Calculated properties

Crystal & Functional & Result \\
\hline
formation of HOH$_{2}$Si–SiHCl–NH$_{2}$ from SiHCl and HOH$_{2}$Si–NH$_{2}$ by insertion & CCSD(T) at the basis limit & E(separated reactants) − E(complex) 90.64 kJ/mol; insertion barrier relative to separated reactants -27.15 kJ/mol; E(products) − E(reactants) -172.15 kJ/mol \\
formation of H$_{3}$CH$_{2}$Si–AlH–NH$_{2}$ from AlH and H$_{3}$CH$_{2}$Si–NH$_{2}$ by insertion & CCSD(T) at the basis limit & E(separated reactants) − E(complex) 47.02 kJ/mol; insertion barrier relative to separated reactants 36.56 kJ/mol; E(products) − E(reactants) -156.29 kJ/mol \\
formation of H$_{3}$Si–SiHCl–NH$_{2}$ from SiHCl and H$_{3}$Si–NH$_{2}$ by insertion & CCSD(T) (PySCF, jul-cc-pV(D+d)Z) & E(separated reactants) − E(complex) 81.95 kJ/mol \\
formation of H$_{3}$Si–AlCl–OH from AlCl and H$_{3}$Si–OH by insertion & CCSD(T) at the basis limit & E(separated reactants) − E(complex) 30.83 kJ/mol; insertion barrier relative to separated reactants 42.94 kJ/mol; E(products) − E(reactants) -121.95 kJ/mol \\
formation of H$_{3}$CH$_{2}$Si–SiF$_{2}$–PH$_{2}$ from SiF$_{2}$ and H$_{3}$CH$_{2}$Si–PH$_{2}$ by insertion & CCSD(T) at the basis limit & E(separated reactants) − E(complex) 18.26 kJ/mol; insertion barrier relative to separated reactants 82.75 kJ/mol; E(products) − E(reactants) -125.10 kJ/mol \\
formation of H$_{3}$Si–CF(OH)–NH$_{2}$ from CF(OH) and H$_{3}$Si–NH$_{2}$ by insertion & CCSD(T) at the basis limit & E(separated reactants) − E(complex) -60.18 kJ/mol; insertion barrier relative to separated reactants 53.81 kJ/mol; E(products) − E(reactants) -122.45 kJ/mol \\
formation of H$_{3}$Si–SiH$_{2}$–OH from SiH$_{2}$ and H$_{3}$Si–OH by insertion & CCSD(T) at the basis limit & E(separated reactants) − E(complex) 58.63 kJ/mol; insertion barrier relative to separated reactants -28.52 kJ/mol; E(products) − E(reactants) -215.49 kJ/mol \\
formation of FH$_{2}$Si–AlH–NH$_{2}$ from AlH and FH$_{2}$Si–NH$_{2}$ by insertion & ωB97M-V (PySCF, def2-TZVPD) & E(separated reactants) − E(complex) 53.16 kJ/mol \\
formation of H$_{3}$Si–Si(OH)$_{2}$–OH from Si(OH)$_{2}$ and H$_{3}$Si–OH by insertion & CCSD(T) (PySCF, basis: def2-TZVPD) & E(separated reactants) − E(complex) 11.50 kJ/mol \\
σ-bond insertion of BCl into H$_{3}$Si–Cl & CCSD(T) at the basis limit & E(separated reactants) − E(complex) 5.64 kJ/mol; insertion barrier relative to separated reactants 31.41 kJ/mol; E(products) − E(reactants) -228.42 kJ/mol \\
σ-bond insertion of Al(SiH$_{3}$) into H$_{3}$Si–Br & MP2 (Psi4, basis: jun-cc-pV(Q+d)Z) & E(separated reactants) − E(complex) 22.70 kJ/mol \\
the insertion of SiH(OH) into H3Si-Br & CCSD(T) at the basis limit & E(separated reactants) − E(complex) 14.14 kJ/mol; insertion barrier relative to separated reactants 14.51 kJ/mol; E(products) − E(reactants) -189.40 kJ/mol \\